First-principles data

* second intermediate in the aqueous cleavage of the Si-O bond of Si(OH)3-OSiH3 (a cluster model of SiO2) by H3PO4 with H3O⁺, 3 further explicit waters, etchant at 1 mol/L, its parts already together, associative path; at this point: adduct: B3LYP-D4/C-PCM Si-O distance (bond to the leaving group) 1.841 Å
* clean Cu(111), Si atom (bonded to 4 H, and to 2 Cu of the surface) of intact adsorbed SiH4, surface concentration Γ = 1.14 nm⁻²: RPBE ΔSCF on r2SCAN+rVV10 geometries (remark: its lab check passed, but had no case like this) core-level Si 2p3/2 binding energy (from the Fermi level, calibrated to one measured line) 100.13 eV
* the gas-phase dissociative ionization e⁻ + ZrCl4(AsH3) → ZrCl4⁺ + AsH3 + 2 e⁻: r2SCAN-D4//ωB97X-D3(BJ) (remark: not checked against measurements) thermochemical threshold energy at 0 K 11.33 eV
* oxygen vacancy with 2 incorporated hydrogen atoms near the interface of monoclinic HfO2(001) on amorphous SiO2, within monoclinic HfO2, 1.5 Å away from interface no. 1: HISS (remark: one site in one model; not checked against measurements) binding energy (positive if bound) relative to 2 free H atoms (charge +2 before and after) 6.33 eV, binding energy (positive if bound) relative to 2 free H atoms (charge +1 before and after) 4.97 eV, binding energy (positive if bound) relative to 2 free H atoms (charge 0 before and after) 6.09 eV, binding energy (positive if bound) relative to 2 free H atoms (charge -1 before and after) 6.32 eV, binding energy (positive if bound) relative to 2 free H atoms (charge -2 before and after) 6.81 eV, binding energy (positive if bound) relative to 2 free H atoms (Fermi level at mid-gap of monoclinic HfO2) 6.33 eV
* gas-phase reaction Ag(hfac)(C2Me2) → Ag(hfac) + butyne, C2Me2: 2-butyne, butyne: 2-butyne, hfac: hexafluoroacetylacetonato: ωB97M-V//PBE0-D3(BJ) (remark: not checked against measurements) bond dissociation enthalpy at 298 K 105.3 kJ/mol, Gibbs energy of reaction at 298 K and 1 bar 58 kJ/mol, Gibbs energy of reaction at 500 K and 1 bar 23 kJ/mol, Gibbs energy of reaction at 700 K and 1 bar -11 kJ/mol
* gas-phase reaction Al(C2H5)2I → Al(C2H5)2 + I: a collision-limit estimate on CCSD(T)//PBE0-D3(BJ) with Lindemann falloff (remark: not checked against measurements) log10 of an upper bound on the rate constant in s⁻¹ (300 °C, in 100 Pa of N2) -16.8
* wurtzite AlN with Zn on 25% of the cation sites and W on 8.33% of the cation sites, stress-free, one quasi-random Al32Zn12W4N48 cell, uniform polarization reversal through the layered hexagonal structure: r2SCAN+rVV10 (remark: an electronic state is unsure) volume per cation site (at the transition state) 20.84 Å³, c/a ratio (at the transition state) 1.285
* O(2×1)/Mo(110) with threefold-hollow adsorption at θ_O = 0.5, C atom (bonded to H and 2 C; one of 5 alike) of intact adsorbed PhSH, surface concentration Γ = 0.89 nm⁻²: r2SCAN+rVV10 bond length C-H 1.08 Å, bond length C-C 1.39 Å, height above the adsorbate-free surface's top heavy atom 2.5 Å
* reaction Rh(acac)(cod)* → Rh(cod)* + acac* on Rh(111), acac: acetylacetonate, cod: 1,5-cyclooctadiene: rev-vdW-DF2 Rh-O distance in the transition state (breaking bond) 3.06 Å, magnitude of the transition state's imaginary frequency (rigid slab) 33 cm-1, net Bader charge on the adsorbate in the transition state -0.48 e, zero-point correction to the forward barrier -0.03 eV
* the first intermediate in the aqueous cleavage of the Si-O bond of SiF3-OSiH3 (a cluster model of SiO2) by water (helped by NH4⁺), 3 further explicit waters, etchant at 1 mol/L, associative path; at this point: adduct: B3LYP-D4/C-PCM Si-O distance (bond to the leaving group) 1.660 Å
* a-InGaZnO4 at a low density of 5.24 g/cm³, Ga atom (with a share of the trapped electrons; neighbours O at 1.84, 1.91 and 1.91 Å; nearest metal In at 2.67 Å; 1.42 Å from the defect) at an O vacancy (charge 0; the missing O was bonded to 1 In, 1 Ga and 1 Zn; nearest metals In at 1.4 Å, Ga at 1.4 Å, Zn at 2.6 Å, Zn at 3.4 Å and Zn at 3.5 Å): DFT (r2SCAN) (remark: a learned potential made the glass) gain of s electrons in the atom's sphere (relative to the same atom without the defect) 0.07
* slab model of the orthorhombic Pca21 ZrO2 (011) surface (free-standing, 8 cation layers), polar axis [001], no adsorbates, faces labeled by the initial (as-cut) polarization direction: one-shot HSE06 on r2SCAN+rVV10 orbitals and geometries (remark: not checked against measurements; the film left that phase as it relaxed, and what it became depends on the search; the k-mesh can miss a band edge) ionisation energy (polarization's positive face) 6.95 eV, ionisation energy (polarization's negative face) 6.95 eV, electron affinity (polarization's positive face) 1.62 eV, electron affinity (polarization's negative face) 1.62 eV, theoretical band gap (counting any surface states) 5.3 eV